[rev-vdW-DF2] the reaction SiCl3I* → SiCl3* + I* on Ni-terminated δ-Ni2Si(100) (axes b < a < c): Si–I distance in the transition state, breaking bond = 2.88 Å, imaginary frequency of the transition state (magnitude, rigid slab) = 57 cm⁻¹, net QTAIM charge on the adsorbate in the transition state = -0.36 e, ΔE_ZPE‡ for the forward reaction = -0.04 eV
[rev-vdW-DF2] SiI3CH2CHCH2* → SiI2CH2CHCH2* + I* on the Si-terminated CoSi2(111) surface: Si–I distance in the transition state, breaking bond = 2.83 Å, imaginary frequency of the transition state (magnitude, rigid slab) = 35 cm⁻¹, net QTAIM charge on the adsorbate in the transition state = -1.00 e, ΔE_ZPE‡ for the forward reaction = -0.03 eV
[rev-vdW-DF2] the reaction cyclo[C(CH2CH3)(SiI3)CHCHCHCH]* → cyclo[C(CH2CH3)(SiI2)CHCHCHCH]* + I* on Ru/Si-terminated CsCl-type RuSi(110): Si–I distance in the transition state, breaking bond = 2.75 Å, imaginary frequency of the transition state (magnitude, rigid slab) = 13 cm⁻¹, net QTAIM charge on the adsorbate in the transition state = -0.08 e, ΔE_ZPE‡ for the forward reaction = -0.03 eV
[rev-vdW-DF2] I elimination from adsorbed cyclo[CH(SiI2)CHCHCHCH] to adsorbed cyclo[CH(SiI)CHCHCHCH] plus adsorbed I on the Si-terminated Mo3Si(110) surface: Si–I distance in the transition state, breaking bond = 3.39 Å, imaginary frequency of the transition state (magnitude, rigid slab) = 46 cm⁻¹, net QTAIM charge on the adsorbate in the transition state = -1.71 e, ΔE_ZPE‡ for the forward reaction = -0.01 eV
[rev-vdW-DF2] I–Si bond cleavage in adsorbed SiI, leaving I* and Si*, on tetragonal WSi2(112) with Si termination: Si–I distance in the transition state, breaking bond = 2.59 Å, imaginary frequency of the transition state (magnitude, rigid slab) = 25 cm⁻¹, net QTAIM charge on the adsorbate in the transition state = -0.13 e, ΔE_ZPE‡ for the forward reaction = -0.01 eV
[rev-vdW-DF2] the reaction SiI2* → SiI* + I* on Si-terminated C54-TiSi2(111) precovered with 17.6 Si per nm², 1.36 nm² cell (remark: the layer has a lower arrangement that the search missed; the surface itself rearranges; the layer rearranges into a lower form than its reference; the search may have missed a lower arrangement of the layer): Si–I distance in the transition state, breaking bond = 3.25 Å, imaginary frequency of the transition state (magnitude, rigid slab) = 114 cm⁻¹, net QTAIM charge on the adsorbate in the transition state = -0.42 e, ΔE_ZPE‡ for the forward reaction = -0.02 eV
[rev-vdW-DF2] the reaction SiI4* → SiI3* + I* on Co/Si-terminated CoSi(100) (remark: further bonds break past the saddle): Si–I distance in the transition state, breaking bond = 3.12 Å, imaginary frequency of the transition state (magnitude, rigid slab) = 14 cm⁻¹, net QTAIM charge on the adsorbate in the transition state = -0.52 e, ΔE_ZPE‡ for the forward reaction = -0.01 eV
[rev-vdW-DF2] SiI3N(C(CH3)(NCH3))(CH3)* → SiI2N(C(CH3)(NCH3))(CH3)* + I* on Si-terminated RhSi(011) (MnP-type, b < a < c): Si–I distance in the transition state, breaking bond = 2.78 Å, imaginary frequency of the transition state (magnitude, rigid slab) = 11 cm⁻¹, net QTAIM charge on the adsorbate in the transition state = -0.40 e, ΔE_ZPE‡ for the forward reaction = -0.01 eV
[rev-vdW-DF2] I elimination from adsorbed cyclo[CH(SiI2)CHCHCHCH] to adsorbed cyclo[CH(SiI)CHCHCHCH] plus adsorbed I on the Si-terminated TaSi2(10-12) surface (remark: the surface itself rearranges): Si–I distance in the transition state, breaking bond = 3.06 Å, imaginary frequency of the transition state (magnitude, rigid slab) = 32 cm⁻¹, net QTAIM charge on the adsorbate in the transition state = -1.74 e, ΔE_ZPE‡ for the forward reaction = -0.01 eV
[rev-vdW-DF2] *SiI2CH2CHCH2 → *SiICH2CHCH2 + *I on the Ni/Si-terminated NiSi(111) facet: Si–I distance in the transition state, breaking bond = 3.15 Å, imaginary frequency of the transition state (magnitude, rigid slab) = 81 cm⁻¹, net QTAIM charge on the adsorbate in the transition state = -1.22 e, ΔE_ZPE‡ for the forward reaction = -0.02 eV
[rev-vdW-DF2] the reaction SiICH2CHCH2* → SiCH2CHCH2* + I* on Si-terminated NiSi2(111): Si–I distance in the transition state, breaking bond = 3.06 Å, imaginary frequency of the transition state (magnitude, rigid slab) = 52 cm⁻¹, net QTAIM charge on the adsorbate in the transition state = -1.16 e, ΔE_ZPE‡ for the forward reaction = -0.01 eV
[rev-vdW-DF2] SiCl2I2* dissociation to SiCl2I* + I* on Si-terminated IrSi(011) (cell axes ordered b < a < c) (remark: DFT didn't follow the whole path): Si–I distance in the transition state, breaking bond = 2.70 Å, imaginary frequency of the transition state (magnitude, rigid slab) = 34 cm⁻¹, net QTAIM charge on the adsorbate in the transition state = -0.12 e, ΔE_ZPE‡ for the forward reaction = -0.02 eV
[rev-vdW-DF2] MoSi2(10-11) surface reaction SiClI2* → SiClI* + I* (hexagonal crystal structure, Si-terminated slab) (remark: the surface itself rearranges): Si–I distance in the transition state, breaking bond = 3.03 Å, imaginary frequency of the transition state (magnitude, rigid slab) = 113 cm⁻¹, net QTAIM charge on the adsorbate in the transition state = -0.42 e, ΔE_ZPE‡ for the forward reaction = -0.01 eV
[rev-vdW-DF2] the reaction SiClI2* → SiClI* + I* on Si-terminated PtSi(011) (axes b < a < c) (remark: further bonds break past the saddle): Si–I distance in the transition state, breaking bond = 3.22 Å, imaginary frequency of the transition state (magnitude, rigid slab) = 85 cm⁻¹, net QTAIM charge on the adsorbate in the transition state = -0.69 e, ΔE_ZPE‡ for the forward reaction = -0.01 eV
[rev-vdW-DF2] reaction SiClI2* → SiClI* + I* on Si-terminated ZrSi2(021) (axes c < a < b): Si–I distance in the transition state, breaking bond = 2.86 Å, imaginary frequency of the transition state (magnitude, rigid slab) = 111 cm⁻¹, net QTAIM charge on the adsorbate in the transition state = -0.47 e, ΔE_ZPE‡ for the forward reaction = -0.02 eV
[rev-vdW-DF2] TiSi(210) surface reaction SiHI2* → SiHI* + I* (Si-terminated slab, cell edges b < c < a) (remark: the path may not begin at the reactant's pose): Si–I distance in the transition state, breaking bond = 3.07 Å, imaginary frequency of the transition state (magnitude, rigid slab) = 91 cm⁻¹, net QTAIM charge on the adsorbate in the transition state = -0.71 e, ΔE_ZPE‡ for the forward reaction = -0.01 eV